Calculated properties

- an extra O atom in amorphous Pd80Si20, in one cell, at the highest saddle of the easiest endless path, with nearby atoms Si 1.73, Si 1.96, Pd 2.24, Pd 2.26, Pd 2.32 Å away, without zero-point energy: r²SCAN (remark: not checked against measurements; for H in metallic glasses such barriers are mostly above the measured ones; a learned potential made the glass) activation energy for permeation per atom relative to triplet O2 gas 0.40 eV, activation energy for diffusion 1.31 eV
- one helium atom introduced into the amorphous WN structure, in one cell, at the highest saddle of the easiest endless path, with nearby atoms N 1.97, N 2.00, N 2.01, N 2.10, W 2.16, W 2.44, W 2.51, W 2.72 Å away, without zero-point energy: r²SCAN (remark: not checked against measurements; for H in metallic glasses such barriers are mostly above the measured ones; a learned potential made the glass) permeation activation energy per atom relative to He gas 2.82 eV, activation energy for diffusion 2.27 eV